crystal	space group	functional	mean distance from Ag to its 14 nearest neighbours [Å]
MgAgLa4HgSn	#47	r2SCAN	3.609